Calculated properties

According to DFT (LDA), a (100)-oriented ordered Ge0.5Si0.5O2 surface in Cmmm (12.1 Å thick) has an electron affinity of 5.80 eV.